Crystal, Method, Remark, ΦBn [eV], ΦBp [eV]
Pd2Si(0001)/InGaN2(010) [wurtzite (10-10)] Schottky contact, r2SCAN+rVV10 with HSE06 band edges, this method failed a lab check: a barrier's change between two metals on one substrate, 0.222, 1.37